| compound | symmetry | functional | remark | result |
|---|---|---|---|---|
| BeNa₂SiSe₄ | I4̄, #82 | DFT-HSE06 | - | computed VBM–CBM gap 3.69 eV |
| ZnV | P4/mmm, #123 | DFT-r2SCAN | - | maximum spin moment within an atomic sphere 1.63 Bohr magnetons |
| MgRhAs | P4/nmm | DFT-r2SCAN | - | real part of the dielectric function at 633 nm 1.9; imaginary dielectric function ε2(633 nm) 6.5 |
| Hg₂CuRb₃F₉ | C2/m, #12 | DFT-r2SCAN | - | b-axis hole effective mass 0.92 m_0; hole effective mass along a direction 19° from [101̄] 1.5 m_0 |
| InPt₂Sr | Pmma, #51 | DFT-r2SCAN | - | interband contribution to ε2 at 3 eV 8.8; interband contribution to ε2 at 5 eV 4.6 |
| CrCoCu₂O₄ | P3̄m1, #164 | r2SCAN+U | - | bulk modulus B0 183 GPa |
| IBr3Cl | P1 | r2SCAN+rVV10 | - | formation energy per atom -0.06 eV/atom |
| V₃OF₁₁ | P2₁, #4 | r2SCAN+U+rVV10 | - | dNN(V–O) 1.61 Å; dNN(V–F) 1.73 Å |
| Al₂FeNb₆ | P6̄2m, #189 | DFT-r2SCAN | - | plasma frequency ωp 3.64 eV; rms electron group velocity at EF 3.81 ×10⁵ m/s; product of resistivity and mean free path 14.8 ×10⁻¹⁶ Ω m²; plasma frequency along the direction where it is lowest 2.26 eV; maximum plasma energy ħω_p 5.44 eV; ρλ along the most favorable axis 6.86 ×10⁻¹⁶ Ω m² |
| ScRhGe | P-62m | DFT-r2SCAN | metallic, and in good metals electrons carry most of the heat | B/G 1.97; longitudinal sound velocity 5.89 km/s; vt 3.24 km/s; average elastic wave velocity vm 3.61 km/s; Debye temperature θD 423 K; κ_min 1.1 W/mK |
| Pd₁₅Y₄Sb | P4/mmm, #123 | DFT-r2SCAN | - | formation energy per atom -0.78 eV/atom |
| Mn₂YBaO₅ | P4/mmm, #123 | r2SCAN+U | - | optical absorption per unit volume of a small spherical particle in water between 400 and 700 nm 1.9 μm²/μm³; optical absorption per unit volume of a small spherical particle in water between 700 and 1350 nm 19 μm²/μm³ |